## CdBeTe2(010) surface (space group No. 29)
r2SCAN+rVV10 results
E_vac − E_VBM: 5.56 eV

## MgZr3N4 (space group No. 221)
r2SCAN, for its lowest face results
surface energy γ: 1.51 J m-2
work function: 2.23 eV

## NaB3As (space group No. 164)
r²SCAN results
crystallographic density Dx: 3.06 g cm⁻³
energy above the convex hull of competing phases: 126 meV per atom
cohesion energy: 4.69 eV per atom

## Ni4TiGeRe4Te2O28 (space group No. 149)
r2SCAN+U+rVV10 results
total magnetic moment per atom: 0.00 μ_B/atom

## Bi10MnTe7 (space group P-3m1)
r2SCAN+rVV10 results
enthalpy of formation: -0.19 eV per atom

## 6H-perovskite Ba3CeIr2O9
HSE06 results
computed E_gap: 1.39 eV

## Sc3Nb6C8 (space group No. 162)
r²SCAN results
enthalpy of formation: -0.69 eV per atom

## K3Pd8Hg (space group No. 166)
r²SCAN results
crystallographic density Dx: 8.08 g cm⁻³
cohesion energy: 3.05 eV per atom
total DOS at the Fermi energy: 0.745 per eV per atom

## Ta2WC3 (space group No. 164)
r²SCAN results
modulus of rigidity (G): 216 GPa
Young modulus: 538 GPa

## PbZn4SnO4(001) surface (space group No. 1)
r²SCAN results
remark: on the ZnO side of (001), O next to Zn, H to O and Zn
r2SCAN activation energy for dissociation of adsorbed H2O: 0.31 eV
TS energy for H2O bond scission calculated with the r2SCAN meta-GGA: -0.39 eV

## LiCdInO3 (space group No. 44)
r²SCAN results
volume per atom: 11.8 Å³/atom

## YFe2O5 (space group No. 2)
r2SCAN+U results
bulk modulus: 148 GPa